Formula; Space group; System; Theory; Remark; Result
Mo((CH3)3CN)2(N(CH3)2)2 adsorbed on Mo(110) precovered with 5.7 CH3 per nm²; -; 1.75 nm² cell; rev-vdW-DF2; "this method missed its lab check on clean surfaces; it binds differently on the clean surface"; change in adsorption energy from the clean surface (positive if weaker) 3.85 eV
amorphous SiO₂ with a surface OH density of 4.1 nm⁻²; -; "band of the antisymmetric Si-Cl stretch of Cl bonded to Si (the lower in wavenumber of 2 such; one mode per cell) at the reacting site after the step O-H* + SiCl4 → O-SiCl3* + HCl, 1.5 nm² cell"; PBEsol; "such values missed their lab check in r2SCAN+rVV10; one small patch, and a learned potential made the glass; another conformer than in r2SCAN+rVV10; the product may have lower forms"; harmonic wavenumber 582 cm-1
Si₃N₄ (amorphous, surface NH₂: 4.3 nm⁻², surface NH: 4.3 nm⁻²); -; "band of the symmetric C-H stretch of CH3 bonded to N (mixed with the C-H stretch of CH3 bonded to N; the lower in wavenumber of 2 such; 4 modes per cell) at the reacting site after the step N-H* + Hf(NMe2)4 → N-Hf(NMe2)3* + HNMe2, 1.2 nm² cell"; rev-vdW-DF2; "one small patch, and a learned potential made the glass; the product may have lower forms"; mean length of the stretching bonds 1.112 Å
a free-standing (101) film of 8 cation layers cut from polar orthorhombic (Pca21) Hf0.5Zr0.5O2; -; polar axis c, Hf and Zr in alternate planes, at +1.5% biaxial strain, with 1 × (OH⁻ added on the positive face and H⁺ added on the negative face) per 38 Å² cell; r²SCAN+rVV10; not checked against measurements; "in-plane stress along the cell's 5.11 Å edge (of the equally strained bulk crystal, positive if tensile) 6.12 GPa; in-plane stress perpendicular to the cell's 5.11 Å edge (of the equally strained bulk crystal, positive if tensile) 4.60 GPa; in-plane shear stress magnitude along the cell's 5.11 Å edge (of the equally strained bulk crystal) 0.05 GPa; surface stress along the cell's 5.11 Å edge (positive if tensile) -2.09 N/m; surface stress perpendicular to the cell's 5.11 Å edge (positive if tensile) 2.05 N/m; magnitude of the shear surface stress along the cell's 5.11 Å edge 0.64 N/m"
dissociation of adsorbed Rh(hfac)(CO)₂ into adsorbed Rh(CF₃C(O)CC(CF₃)O)(CO)₂ and adsorbed H on Rh(111) carrying 10.2 preadsorbed Si atoms per nm²; -; 1.57 nm² cell, hfac: hexafluoroacetylacetonate; optB88-vdW//rev-vdW-DF2; "the same calculation in rev-vdW-DF2 missed its lab check on clean surfaces' barriers; the barrier may be too high, as the path starts above the reactants' lowest state; the surface itself rearranges; it binds differently on the clean surface"; energy of the transition state less that on the clean surface, both relative to the gas -0.37 eV
CuAl2; I4/mcm; free-standing 3.11 nm thick (110) film, 29 atomic layers, both faces Al-terminated and cut 1.35 Å above the next Al layer, with 4.9 N atoms/nm² adsorbed in an ordered layer on the top face, 300 K, current along [001], by projection on atomic spheres; r2SCAN; -; "share of the ballistic conductance (layer 24 from the top, Al) 1.7 %; share of the ballistic conductance (layer 25 from the top, Al) 3.2 %; share of the ballistic conductance (layer 26 from the top, Al) 1.3 %; share of the ballistic conductance (layer 27 from the top, Cu) 7.5 %; share of the ballistic conductance (layer 28 from the top, Al) 1.2 %; share of the ballistic conductance (layer 29 from the top, Al) 3.0 %"
o-Hf₀.₅Zr₀.₅O₂(100) on a-SiO₂; -; "O atom (bonded to 2 Hf at 1.99 to 2.66 Å and 1 Zr at 2.02 Å; 2.9 Å from the defect's centre; 3.1 Å into the orthorhombic Hf0.5Zr0.5O2 from the interface) at an O vacancy (charge 0; 4.5 Å into the orthorhombic Hf0.5Zr0.5O2 from the interface) in a stack"; HSE06; "one small model of the interface; the alloy is an ordered stand-in"; intrinsic-atomic-orbital (IAO) charge of O (ground state) -0.76 e
V_O + N near the interface of o-HfO₂(100) on amorphous SiO₂; -; 0.7 Å into the orthorhombic HfO2 from interface 1; r2SCAN; "one site in one model; a metastable level in HSE06; the defect moves or rebonds away from this site; a nearby site is lower; a lower state of another sort isn't counted; includes a wider rearrangement of the stack; its depth differs with its charge; the same calculation in HSE06 missed its lab check"; transition level above valence band of orthorhombic HfO2 (+5/+4) 1.43 eV
B3 aluminium arsenide; -; vacancy–Te complex (V(As)–Te(As)), in its lowest form at each charge; DD-r²SCAN; not checked against measurements; "lowest principal value of the elastic dipole (positive if it expands the crystal) (charge 0) -11.5 eV; middle principal value of the elastic dipole (positive if it expands the crystal) (charge 0) -9.2 eV; highest principal value of the elastic dipole (positive if it expands the crystal) (charge 0) 3.3 eV"
NbAl3; I4/mmm; Rh on Nb's site; PBEsol on r²SCAN geometries; not checked against measurements; solution energy (against bulk Rh and bulk Nb) 0.14 eV
Nb4 cluster on Ti(0001); -; unreacted with the surface; PBEsol; "the same calculation in r2SCAN+rVV10 missed its lab check; the program warned about an electronic state; the slab's magnetism may be an artefact"; energy of the heaped or upright form less the flat-lying form 1.44 eV
cubic ZnS (F-43m) with Cl on 1.56% of the S sites (4.0×10²⁰ cm⁻³); -; periodic array of neutral dopants, at the undoped r2SCAN lattice, no spin-orbit coupling; TASK on r²SCAN geometries; the same calculation in HSE06 missed its lab check; "rise of the absorption edge (undoped host with as many electrons in rigid bands) 0.703 eV; optical effective mass (undoped host with as many electrons in rigid bands) 0.399 m_e; unscreened plasma energy (undoped host with as many electrons in rigid bands) 1.17 eV"
Ta-terminated θ-TaN(0001) surface, free of adsorbates; -; etch step CH3F(g) → CH3 (on 3 Ta) + F (on 3 Ta) (CH3F breaking its C-F bond), 0.89 nm² cell; transition-state theory on r²SCAN+rVV10; "not checked against measurements; a structure isn't fully relaxed; its electronic state is in doubt; the surface is metastable, as it has a lower form"; "log10 of the rate of crossing the barrier in s⁻¹ (from the gas at 1 Torr, per free site, 25 °C) 4.6; log10 of the rate of crossing the barrier in s⁻¹ (from the gas at 1 Torr, per free site, 250 °C) 4.1; log10 of the rate of crossing the barrier in s⁻¹ (from the gas at 1 Torr, per free site, 600 °C) 4.1"
reaction Ir(EtCp)(chd)* → Ir(EtCp)* + chd* on Ir(111) precovered with 5.6 NH per nm²; -; 1.61 nm² cell, chd: 1,3-cyclohexadiene; rev-vdW-DF2; "the surface itself rearranges; counts from the reactant's rearranged layer; the top may be too high, as its layer is in a higher form than the reactant's; the search may have missed a lower arrangement of the layer; DFT didn't follow the whole path"; "Ir-C distance in the transition state (breaking bond) 2.71 Å; magnitude of the transition state's imaginary frequency (rigid slab) 103 cm-1; net Bader charge on the adsorbate in the transition state 0.23 e; zero-point correction to the forward barrier -0.06 eV"
an extra Co atom in hydrogenated amorphous carbon (a-C:H) with 36% H; -; mean over cells' lowest sites; r2SCAN; "not checked against measurements; the glass is a bond-switching model; charge or spin leaves the guest in some cells"; "transition level above valence band (+1/0) 0.41 eV; transition level above valence band (0/-1) 1.96 eV"
AlN(0001), with three F for every four top Al atoms; -; "surface Al atom (bonded to F and 3 N; 1.7 Å below the adsorbate-free surface's top heavy atom; one of 3 alike) beside intact adsorbed ZnEt2, coverage 1.00 per nm²"; r²SCAN ΔSCF on r²SCAN+rVV10 geometries; "its lab check passed, but had no case like this; the slab has an unscreened polarization field; the slab's own field lowers the top's lines by roughly 0.55 eV against the substrate's; at best metastable, as a reacted form is lower; a bond of the surface opens"; "core-level Al 2p3/2 binding-energy shift (relative to the substrate's own line) -0.34 eV; initial-state part of the Al 2p3/2 shift (relative to the substrate's own line) -0.74 eV"
cubic IrAl; Pm3̄m, No. 221; Ti-on-Al substitution; r2SCAN; -; "Bader charge of Ti 1.61 e; magnetic moment of Ti 0 μB; relaxation volume 3.6 Å³; shortest Ti-Ir distance 2.61 Å; shortest Ti-Al distance 3.00 Å"
reduced-density amorphous InGaZnO₄ (ρ = 4.75 g cm⁻³); -; "H atom (neighbours Ga at 1.69 Å (which has 4 O), In at 2.12 Å (4 O), In at 2.34 Å (4 O); nearest O at 2.50 and 2.52 Å) at an O vacancy holding one H (charge +1; as H on metal; the missing O was bonded to 2 In and 1 Ga; nearest metals Ga at 1.7 Å, In at 2.2 Å, In at 2.3 Å, Ga at 3.0 Å and Zn at 3.1 Å)"; r2SCAN; "such values missed their lab check, which had only other elements; a learned potential made the glass"; "quadrupole coupling C_Q of ²H 0.055 MHz; field-gradient asymmetry η 0.45"
gas-phase ion-pair formation e⁻ + PtHMe(cod) → PtMe(cod)⁺ + H⁻ + e⁻; -; cod: 1,5-cyclooctadiene; B2GP-PLYP-D3(BJ)//ωB97X-D3(BJ); not checked against measurements; thermochemical threshold energy at 0 K 8.79 eV
amorphous mixed oxide of indium, gallium and zinc in the atomic proportions 4:1:1; -; "O atom (bonded to 2 In and 2 Zn; 3.08 Å from the defect) at interstitial H (charge -1; as a hydroxyl; nearest metals Zn at 2.3 Å, In at 2.6 Å, In at 2.6 Å, Zn at 2.9 Å and In at 3.0 Å)"; r2SCAN; "such values missed their lab check; a learned potential made the glass; it may ionize in a larger cell; metals trap two of the electrons, and in HSE06 such forms are almost never as stable as charge +1"; "quadrupole coupling C_Q of ¹⁷O -2.98 MHz; field-gradient asymmetry η 0.51"
hydroxylated m-ZrO₂(1̄11) (4.5 bridging OH nm⁻²); -; reaction O-H* + Zr(MeCp)2Me(OMe) → O-Zr(MeCp)2Me* + MeOH (first ligand exchange), 1.33 nm² cell; r²SCAN+rVV10; -; theoretical gap of the thin slab with its surface states (after the step, with any gaseous product gone) 3.52 eV
clean Ge(001)-(2×1) surface; -; "reaction SnCl2(g) → SnCl2* (addition to dangling bonds; the Sn atom bridges the two sites) at neighbouring atoms of two dimers in one row (bare Ge and bare Ge), 2.56 nm² cell"; HSE06-D3(BJ)//r²SCAN+rVV10; "r2SCAN+rVV10 missed its lab check on barriers; a barrierless path may exist; a lower path may exist; the saddle may be that of another motion"; "activation barrier (from the adsorbed state) 0.54 eV; transition-state energy (relative to the separated reactants) -1.71 eV"
amorphous Ga-Zn oxide (Ga:Zn = 1:5); -; "O atom (bonded to 1 Ga and 2 Zn; 3.13 Å from the defect) at interstitial H (charge -1; as H on metal; nearest metals Zn at 1.6 Å, Zn at 1.7 Å, Zn at 2.8 Å, Zn at 3.1 Å and Zn at 3.2 Å)"; r2SCAN; "such values missed their lab check; a learned potential made the glass; usually not the lowest form at this charge; includes a lasting rearrangement of the glass; the sign means little, as η is near 1"; "quadrupole coupling C_Q of ¹⁷O 4.61 MHz; field-gradient asymmetry η 0.94"
wurtzite gallium(III) nitride; P6₃mc, No. 186; Zn–Li complex (Zn(Ga)–Li(Ga)), net spin 2 μB at charge +1 and 1 μB at charge 0; HISS; -; "mass-weighted displacement ΔQ between the charge states (+1/0) 2.22 amu^½ Å; largest displacement of an atom between the charge states (+1/0) 0.14 Å"